DFT-HSE06 predicts that Sc on Al's site next to a vacancy of Al in wurtzite AlN (space group P63mc) (charge 0, spin 3/2, about Cs symmetry, nucleus: Al with 4 N at 1.86 to 1.89 Å, 3.8 Å from the atom with the most spin, mean of 2 alike) (remark: the isotropic part lacks core polarization) has a smallest-magnitude principal value of the ²⁷Al hyperfine tensor of -7.12 MHz, an intermediate-magnitude principal value of the ²⁷Al hyperfine tensor of -8.35 MHz and an aluminum-27 A-tensor principal value with the largest magnitude of -8.49 MHz.
DFT-HSE06 gives a substitutional Zr impurity at the Al site next to a substitutional N impurity at the O site in alpha-Al2O3 (space group R-3c) (charge -1, spin 1/2, about C1 symmetry, nucleus: Al with 6 O at 1.84 to 2.00 Å, 3.47 Å from the atom with the most spin) (remark: the isotropic part lacks core polarization) a smallest-magnitude principal value of the ²⁷Al hyperfine tensor of 23.7 MHz, an intermediate-magnitude principal value of the ²⁷Al hyperfine tensor of 24.1 MHz and an aluminum-27 A-tensor principal value with the largest magnitude of 28.0 MHz.